First-principles data

Task: estimate the MACE-MPA-0 (machine-learned potential) result for Ge2Sb2Se2Te3 (Cm) (+3% biaxial strain in the (001) plane).
Answer: energy relative to the unstrained structure 11.43 meV per atom and mean in-plane stress σ$_∥$ (positive = tensile) 1.862 GPa